1. SbBr2F in Ama2: r2SCAN+D4 computed Eg^dir 3.86 eV
2. Ba5Ta4O15 in P-3m1: r2SCANh computed Eg^dir 4.47 eV, computed Eg (with SOC) 4.34 eV, D_calc 7.99 g/cm³, energy above the convex hull of competing phases -41 meV/atom [experiment: band gap 3.9 eV (layered perovskite type, powder)]
3. KHP2O6 in C2: r2SCAN computed Eg^dir 6.46 eV
4. Lu2Sc2N2S3 in C2/m: HSE06 computed Eg^dir 2.57 eV, D_calc 5.57 g/cm³, energy above the convex hull of competing phases 104 meV/atom